First-principles data

an O vacancy close to the o-Hf0.5Zr0.5O2(100)/a-Al2O3 heterointerface (2.3 Å into the amorphous Al2O3 from interface 1, total charge +1, reaction: H in the O vacancy → the vacancy + H on a nearby anion) was studied in HISS + transition-state theory with a kT/h prefactor (remark: one path at one site in one model; not checked against measurements), where its decadic logarithm of the forward rate constant in 1/s, corrected for zero-point energy, at 125 °C equals -33.0 and its decadic logarithm of the forward rate constant in 1/s, corrected for zero-point energy, at 400 °C equals -14.0.

A Si dangling bond (backed by two Si and one Ge, a centre of the Pb family) near the interface of SiO2 on Si0.5Ge0.5(001) strained to Si (0.9 Å into the Si0.5Ge0.5 from interface 1, total charge 0, reaction: Si-H + H2O → Si-OH + H2) was studied in HISS + transition-state theory with a kT/h prefactor (remark: one path at one site in one model; the reactants have a lower arrangement; not checked against measurements), where its decadic logarithm of the forward rate constant in 1/s, corrected for zero-point energy, at 125 °C equals -5.2 and its decadic logarithm of the forward rate constant in 1/s, corrected for zero-point energy, at 400 °C equals 2.5.

Within r2SCAN + transition-state theory with a kT/h prefactor, a regular zirconium–oxygen bond near the interface of monoclinic ZrO2(001) on amorphous SiO2 (0.3 Å into the monoclinic ZrO2 from interface 1, total charge 0, reaction: Zr-O + H2 → Zr-H + H-O) (remark: one path at one site in one model; not checked against measurements) is found to have a decadic logarithm of the forward rate constant in 1/s, corrected for zero-point energy, at 125 °C of -8.8, a decadic logarithm of the forward rate constant in 1/s, corrected for zero-point energy, at 400 °C of 0.3, a log10 of the reverse-reaction rate per second with zero-point vibrational energy correction, 125 °C of 8.0 and a log10 of the reverse-reaction rate per second with zero-point vibrational energy correction, 400 °C of 10.2.

a threefold-coordinated Si atom with one dangling bond and three N neighbours, near the interface between Si3N4 and the polar faces of Al0.25Ga0.75N (1.0 Å into the amorphous Si3N4 from interface 2, the N face, (000-1), of Al0.25Ga0.75N against Si3N4, total charge 0, reaction: Si-H + HF → Si-F + H2) was studied in HSE06 + transition-state theory with a kT/h prefactor (remark: one path at one site in one model; not checked against measurements), where its decadic logarithm of the forward rate constant in 1/s, corrected for zero-point energy, at 125 °C equals -10.7, its decadic logarithm of the forward rate constant in 1/s, corrected for zero-point energy, at 400 °C equals -0.8, its log10 of the reverse-reaction rate per second with zero-point vibrational energy correction, 125 °C equals -9.0 and its log10 of the reverse-reaction rate per second with zero-point vibrational energy correction, 400 °C equals 0.2.

oxygen vacancy (V_O) in the vicinity of the Al2O3/Si(001) interface (2.8 Å into the amorphous Al2O3 from interface 1, the upper (001) face of Si against Al2O3, total charge +1, reaction: H in the O vacancy → the vacancy + H on a nearby anion) was studied in HSE06 + transition-state theory with a kT/h prefactor (remark: one path at one site in one model; not checked against measurements), where its decadic logarithm of the forward rate constant in 1/s, corrected for zero-point energy, at 125 °C equals -27.5, its decadic logarithm of the forward rate constant in 1/s, corrected for zero-point energy, at 400 °C equals -10.8, its log10 of the reverse-reaction rate per second with zero-point vibrational energy correction, 125 °C equals 4.4 and its log10 of the reverse-reaction rate per second with zero-point vibrational energy correction, 400 °C equals 8.1.

the AsGaIn≡As• defect near the interface of Al2O3 on As-ended In0.5Ga0.5As(001) (1.4 Å into the In0.5Ga0.5As from interface 2, the lower As-terminated (001) face of In0.5Ga0.5As against Al2O3, total charge 0, reaction: As-H → H in one of that atom's back bonds) was studied in HISS + transition-state theory with a kT/h prefactor (remark: one path at one site in one model; the bonds that change differ from those named; the reactants have a lower arrangement; not checked against measurements), where its decadic logarithm of the forward rate constant in 1/s, corrected for zero-point energy, at 125 °C equals 3.3 and its decadic logarithm of the forward rate constant in 1/s, corrected for zero-point energy, at 400 °C equals 7.5.

an N-vacancy defect near the interface of pseudomorphically strained Al0.25Ga0.75N on GaN(0001) (3.5 Å into the Al0.25Ga0.75N from interface 1, the Ga face, (0001), of GaN against Al0.25Ga0.75N, total charge +2, reaction: H in the N vacancy → the vacancy + H on a nearby anion) was studied in HISS + transition-state theory with a kT/h prefactor (remark: one path at one site in one model; not checked against measurements), where its decadic logarithm of the forward rate constant in 1/s, corrected for zero-point energy, at 125 °C equals -19.2, its decadic logarithm of the forward rate constant in 1/s, corrected for zero-point energy, at 400 °C equals -5.8, its log10 of the reverse-reaction rate per second with zero-point vibrational energy correction, 125 °C equals 2.3 and its log10 of the reverse-reaction rate per second with zero-point vibrational energy correction, 400 °C equals 6.9.

Within r2SCAN + transition-state theory with a kT/h prefactor, the oxygen vacancy near the interface of a HfO2/SiO2 bilayer on (001)-oriented Si0.75Ge0.25 strained to the lattice parameter of Si (2.6 Å into the amorphous SiO2 from interface 1, the upper (001) face of Si0.75Ge0.25 against SiO2, total charge 0, reaction: among the atoms of Si-Si + HF, a step that breaks F-H and forms Hf-O, O-Hf, Si-H and Si-F) (remark: one path at one site in one model; a more direct path may be much lower; the reactants have a lower arrangement; not checked against measurements) is found to have a decadic logarithm of the forward rate constant in 1/s, corrected for zero-point energy, at 125 °C of 6.0 and a decadic logarithm of the forward rate constant in 1/s, corrected for zero-point energy, at 400 °C of 9.0.

a threefold-coordinated Ga atom with one dangling bond and three N neighbours, near the interface between SiO2 and the polar faces of Al0.25Ga0.75N (0.6 Å into the Al0.25Ga0.75N from interface 1, the metal face, (0001), of Al0.25Ga0.75N against SiO2, total charge 0, reaction: Ga-H → bare Ga + H on a nearby anion) was studied in HISS + transition-state theory with a kT/h prefactor (remark: one path at one site in one model; not checked against measurements), where its decadic logarithm of the forward rate constant in 1/s, corrected for zero-point energy, at 125 °C equals -12.9 and its decadic logarithm of the forward rate constant in 1/s, corrected for zero-point energy, at 400 °C equals -2.1.

Within RPBE + transition-state theory with a kT/h prefactor, a Si dangling bond (backed by three O) near the interface of SiO2 on Si(001) (3.1 Å into the amorphous SiO2 from interface 1, total charge 0, reaction: Si-H + H2O → Si-OH + H2) (remark: one path at one site in one model; not checked against measurements) is found to have a decadic logarithm of the forward rate constant in 1/s, corrected for zero-point energy, at 125 °C of -8.1, a decadic logarithm of the forward rate constant in 1/s, corrected for zero-point energy, at 400 °C of 0.7, a log10 of the reverse-reaction rate per second with zero-point vibrational energy correction, 125 °C of -16.4 and a log10 of the reverse-reaction rate per second with zero-point vibrational energy correction, 400 °C of -4.2.

an undercoordinated O with one Si neighbor near the interface of amorphous SiO2 on monolayer MoS2 (2.4 Å into the amorphous SiO2 from interface 2, total charge 0, reaction: O-H → bare O + H on a nearby anion) was studied in RPBE + transition-state theory with a kT/h prefactor (remark: one path at one site in one model; not checked against measurements), where its decadic logarithm of the forward rate constant in 1/s, corrected for zero-point energy, at 125 °C equals -15.0 and its decadic logarithm of the forward rate constant in 1/s, corrected for zero-point energy, at 400 °C equals -3.3.

a regular Hf-O bond near the interface of HfO2 on Si(001) (1.7 Å into the amorphous HfO2 from interface 1, the upper (001) face of Si against HfO2, total charge 0, reaction: Hf-O + NH3 → Hf-NH2 + H-O) was studied in r2SCAN+rVV10 + transition-state theory with a kT/h prefactor (remark: one path at one site in one model; the bonds that change differ from those named; not checked against measurements), where its decadic logarithm of the forward rate constant in 1/s, corrected for zero-point energy, at 125 °C equals -5.4, its decadic logarithm of the forward rate constant in 1/s, corrected for zero-point energy, at 400 °C equals 2.3, its log10 of the reverse-reaction rate per second with zero-point vibrational energy correction, 125 °C equals 7.1 and its log10 of the reverse-reaction rate per second with zero-point vibrational energy correction, 400 °C equals 9.7.

Within HSE06 + transition-state theory with a kT/h prefactor, a C dangling bond (backed by three Si) near the interface of SiO2 on the polar faces of 4H-SiC (0.8 Å into the 4H-SiC from interface 2, the C face, (000-1), of 4H-SiC against SiO2, total charge 0, reaction: C-H + HF → C-F + H2) (remark: one path at one site in one model; not checked against measurements) is found to have a decadic logarithm of the forward rate constant in 1/s, corrected for zero-point energy, at 125 °C of -50.9, a decadic logarithm of the forward rate constant in 1/s, corrected for zero-point energy, at 400 °C of -24.6, a log10 of the reverse-reaction rate per second with zero-point vibrational energy correction, 125 °C of -25.5 and a log10 of the reverse-reaction rate per second with zero-point vibrational energy correction, 400 °C of -9.6.

Within r2SCAN+rVV10 + transition-state theory with a kT/h prefactor, a Si dangling bond (backed by two Si and one Ge, a model of the Pb1 centre) near the interface of SiO2/Si0.75Ge0.25(001) interface with the Si0.75Ge0.25 strained to Si (1.0 Å into the Si0.75Ge0.25 from interface 1, total charge 0, reaction: Si• + NH3 → Si-NH2 + H) (remark: one path at one site in one model; the bonds that change differ from those named; the released atom ends up bonded, not free; not checked against measurements) is found to have a decadic logarithm of the forward rate constant in 1/s, corrected for zero-point energy, at 125 °C of -6.0 and a decadic logarithm of the forward rate constant in 1/s, corrected for zero-point energy, at 400 °C of 2.0.

an O vacancy near the interface of amorphous La2O3 on amorphous HfO2 (2.3 Å into the amorphous La2O3 from interface 1, total charge +1, reaction: H in the O vacancy → the vacancy + H on a nearby anion) was studied in HISS + transition-state theory with a kT/h prefactor (remark: one path at one site in one model; may include a change elsewhere in the stack; not checked against measurements), where its decadic logarithm of the forward rate constant in 1/s, corrected for zero-point energy, at 125 °C equals -14.4, its decadic logarithm of the forward rate constant in 1/s, corrected for zero-point energy, at 400 °C equals -3.0, its log10 of the reverse-reaction rate per second with zero-point vibrational energy correction, 125 °C equals 10.3 and its log10 of the reverse-reaction rate per second with zero-point vibrational energy correction, 400 °C equals 11.6.

Within HSE06 + transition-state theory with a kT/h prefactor, a Ge3≡Ge• dangling bond near the GeO2/Ge(001) interface (1.5 Å into the Ge from interface 2, total charge 0, reaction: Ge• + NH3 → Ge-NH2 + H) (remark: one path at one site in one model; the bonds that change differ from those named; the released atom ends up bonded, not free; not checked against measurements) is found to have a decadic logarithm of the forward rate constant in 1/s, corrected for zero-point energy, at 125 °C of -2.3 and a decadic logarithm of the forward rate constant in 1/s, corrected for zero-point energy, at 400 °C of 4.1.